First-principles data

1. the gas-phase dissociative ionization e⁻ + WO2(NMe2) → WO2 + NMe2⁺ (rearranged) + 2 e⁻: B2GP-PLYP-D3(BJ)//ωB97X-D3(BJ) (remark: not checked against measurements) thermochemical onset at 0 K 10.17 eV
2. otherwise H-covered InN(0001), reaction GeH4(g) + NH2* → NH(GeH3)* + H2(g) (exchange with a surface group; the two bonds swap partners) at a surface In atom, H on three top atoms in four, a neighbouring In bears H, 1.30 nm² cell: RPBE//r2SCAN+rVV10 (remark: not checked against measurements; the surface rearranged as it relaxed) adsorption energy before reaction (negative if bound) 0.03 eV, net reaction energy including product desorption, from separated reactants to separated products 0.58 eV, energy of reaction from isolated reactants to adsorbed products, before any product desorbs 0.58 eV, energy of desorption of the gaseous product 0.01 eV
3. (111)-oriented silicon with its outermost atoms capped 1:1 by CH3, F atom (bonded to Si of the surface) of reacted F2 (split into CH3F (with CH3 from the slab, with no bond to the surface) and F (on Si)), at a coverage of 0.87/nm²: PBEsol ΔSCF on r2SCAN+rVV10 geometries (remark: other products may be lower) binding energy Eb of the fluorine 1s level with respect to the vacuum level of the surface without adsorbates (calibrated to one measured line) 689.40 eV
4. bare (001) surface of β-Mo2N, etch step *NH2 + *NH → *N + NH3(g) (NH3 forming from NH2 and a neighbouring NH; once the site has reacted with 3 HBr), surface area of 1.44 nm² per cell: r2SCAN+rVV10 (remark: other bonds change too; r2SCAN+rVV10's magnetism here may be an artefact; the surface is metastable, as it has a lower form) net Bader charge on the reacting H atom at the saddle point 0.49 e
5. amorphous In-Ga-Zn-O (In:Ga:Zn = 2:1:3), Zn atom (bonded to 4 O at 1.87 to 2.04 Å) (the higher in coupling of 2 such), quenched, defect-free, sample ID 7: LAK on r2SCAN geometries (remark: such values missed their lab check; a learned potential made the glass) nuclear quadrupole coupling constant C_Q of ⁶⁷Zn 20.7 MHz
6. gas-phase proton-transfer reaction SiF3NH2 + NH3 → SiF2(NH2)2 + HF: r2SCAN-D4//ωB97X-D3(BJ) (remark: the same calculation in ωB97M-V missed its lab check on activation energies; the saddle lies below the separated products) ΔH‡ (298 K, singlet path, vs. separated reactants) 73.7 kJ/mol
7. exchange reaction SiF4(g) + SiCl4(g) → SiClF3(g) + SiCl3F(g): PBE0-D3(BJ)//ωB97X-D3(BJ) (remark: not checked against measurements) enthalpy of reaction at 298 K 4.7 kJ/mol
8. rutile tin dioxide, Re atom occupying a Sn lattice site, most stable configuration of each charge state: DD-r2SCAN (remark: the supercell may bias an open shell's anisotropy; not checked against measurements) lowest principal elastic dipole moment at charge 0 (positive sign: defect expands the lattice) -2.5 eV, intermediate eigenvalue of the elastic dipole tensor in charge state 0 (positive for lattice expansion) -2.3 eV, largest principal value of the elastic dipole tensor in charge state 0 (positive for lattice expansion) -1.5 eV
9. 4H-silicon carbide, Ti–Si complex (Ti(Si)–Si(C)), 4H polytype, charge +3, spin 1/2, on the quasi-cubic site of C and the quasi-cubic site of Si, about Cs symmetry, nucleus: Si with 4 C at 1.85 to 1.92 Å, 2.81 Å from the atom with the most spin, mean of 2 alike: DD-PBE0 on HSE06 geometries (remark: the ground state is unsure) Voronoi atomic spin population ρ 0.002 electrons
10. orthorhombic dinickel silicide [Pnma], Ga atom occupying a Si lattice site: r2SCAN Bader charge on Ga 0.40 e, atomic magnetic moment of gallium 0 μ_B, Ω_rel 2.2 Å^3, nearest Ga–Ni separation 2.35 Å
11. A-type lanthanum oxide, vacancy–F complex (V(La)–F(O)), charge -3, spin 1/2, on the O site with 4 La at a mean 2.39 Å, about Cs symmetry, nucleus: La with 7 O at 2.35 to 2.80 Å, 3.76 Å from the atom with the most spin, mean of 2 alike: HSE06 (remark: hardly checked against measurements for such a metal; the orbital term is left out, and may be large; the isotropic part lacks core polarization) smallest-magnitude principal value of the ¹³⁹La hyperfine tensor -4.03 MHz, middle eigenvalue of the ¹³⁹La hyperfine interaction tensor (ordered by absolute value) -13.4 MHz, principal ¹³⁹La hyperfine coupling of largest magnitude -15.1 MHz
12. clean Mo(110) surface after addition of 7.2 S/nm², recoil ejection of MoS from the surface, whole MoS group kicked away from the surface along its normal, ligands shared with neighbours included, 10 Mo-Mo, 1 Mo-S and 3 S-Mo surface bonds, Mo 1.72 Å below the topmost atom, 0.84 nm² slab cell at 0 K: RPBE on r2SCAN geometries (remark: the same calculation in r2SCAN missed its lab check on differences between elements' cohesive energies) frozen-geometry removal energy E_rem of neutral MoS 9.18 eV
13. ruthenium (10-10) surface, bare before adsorption, with 8.7 × 10¹⁴ S atoms/cm² adsorbed, surface area of 0.92 nm² per cell: r2SCAN+rVV10 (remark: r2SCAN+rVV10's magnetism here may be an artefact) nbb,broken per simulation cell 0
14. carbon interstitial (C_i) in the vicinity of the Al2O3–4H-SiC(0001) interface, 2.8 Å into the amorphous Al2O3 from interface 1, the Si face, (0001), of 4H-SiC against Al2O3, bonded to 1 Al + 2 O at charge +2, bonded to 2 Al + 1 H + 1 O at charge -2: TASK (remark: one site in one model; its rebonding leaves an atom further out short of a bond; the defect moves or rebonds away from this site; its depth differs with its charge; the same calculation in HSE06 missed its lab check) U_eff = E(q+1) + E(q−1) − 2E(q) at q = +1 -0.19 eV
15. antipolar orthorhombic (Pbca) HfO2 doped with 6.25 cat.% La, charge-compensated by oxygen vacancies on 1.56% of the O sites, in-plane cell vectors of the polar phase's (111) plane scaled by 0% biaxial strain, own orientation of lowest energy, one special quasi-random Hf30La2O63 cell: PBEsol (remark: not checked against measurements) energy relative to the polar orthorhombic Pca2_1 film -9.1 meV per formula unit
16. hexagonal germanium dioxide, H–Al complex (H(i)–Al(Ge)), charge +1, spin 1/2, about C1 symmetry, nucleus: O with 1 Al at 1.69 Å and 1 Ge at 1.73 Å, 2.8 Å from the atom with the most spin: PBEsol on HSE06 geometries (remark: HSE06, which gave the structure, may spread the hole too far) isotropic ¹⁷O hyperfine constant A_iso -3.01 MHz, ¹⁷O anisotropic HFCC A_aniso (A∥ = A_iso + 2A_aniso) -16.5 MHz, eQV_zz/h at the ¹⁷O nucleus -4.94 MHz, Voronoi atomic spin population ρ 0.109 electrons
17. reaction Al(C2H5)2(EtCp)* → Al(C2H5)(EtCp)* + C2H5* on Al/Ru-terminated RuAl(110): harmonic transition-state theory on r2SCAN+rVV10//rev-vdW-DF2 (remark: the same calculation in rev-vdW-DF2 missed its lab check on barriers; the slab's lower magnetic state isn't used) reactive sticking coefficient at 300 °C (log10) 0.0
18. α-cristobalite SiO2(101) surface with 4.9 single silanol groups per nm², band of the antisymmetric C-H stretch of CH3 bonded to Si (6 modes per cell) at the reacting site before the step O-SiMe3* + SiH2Cl2 → O-SiH2Cl* + SiMe3Cl (earlier: SiMe3(NMe2) binds at O-H and loses NMe2 as HNMe2), in-plane cell area of 1.6 nm²: PBEsol (remark: such values missed their lab check in r2SCAN+rVV10) harmonic freq. (intensity-weighted avg.) 3036 cm⁻¹
19. baddeleyite-type hafnium oxide, vacancy–Al complex (V(O)–Al(Hf)), at the O site with 3 Hf neighbors (average distance 2.08 Å), spin moment 1 μB in the +2 charge state and 0 μB in the +1 charge state, with the +1 charge state in a metastable structure: HSE06 ΔQ in the one-dimensional configuration coordinate diagram (+2/+1) 5.08 amu^½ Å, largest single-atom relaxation between charge states +2 and +1 0.50 Å
20. bilayer of H-WSeTe (Se-W-Te from the bottom) on H-WSeTe (Te-W-Se from the bottom) in AbA BcB stacking, stacking sequence read from the bottom up, capital letters denote anions: rev-vdW-DF2 (remark: not checked against measurements) calculated band gap 0.8 eV
21. indium zinc oxide (amorphous, 2 In per 1 Zn), O atom (bonded to 2 In and 1 Zn; 2.83 Å from the defect) at an O vacancy (charge 0; the missing O was bonded to 3 In and 1 Zn; nearest metals In at 1.2 Å, In at 2.2 Å, In at 2.4 Å, Zn at 2.6 Å and In at 3.6 Å): r2SCAN (remark: such values missed their lab check; a learned potential made the glass; it may ionize in a larger cell) ¹⁷O C_Q 4.05 MHz, asymmetry parameter of the nuclear quadrupole interaction 0.25
22. gaseous Pt(N(CH3)2)F5: r2SCAN-D4//ωB97X-D3(BJ) (remark: spin-contaminated; a species has a lower, rearranged form; strong spin-orbit coupling is left out) triplet energy relative to the singlet state 20.2 kJ/mol
23. corundum (alumina), Sc atom occupying an Al lattice site, charge +1, spin 1/2, about C1 symmetry, nucleus: O with 4 Al at 1.89 to 2.07 Å, 2.39 Å from the atom with the most spin: HSE06 Np↑ − Np↓ in the atom's PAW sphere 0.232 electrons
24. nitrogen vacancy with an added hydrogen atom near the interface of SiO2 deposited on the polar faces of GaN, at a depth of 5.9 Å in GaN, measured from interface 2 between its N face (000-1) and SiO2: TASK (remark: one site in one model; shallow levels aren't counted; the passivant doesn't stay bonded at the defect) stable defect charge at EF − EV = 0, with EV that of GaN 2 e, thermodynamically stable charge state at EF = E_CBM in GaN 0.00 e